At the r2SCAN+rVV10 level, Be2InAsTe2 (#9) shows a magnetic moment per atom of 0.0 μB per atom.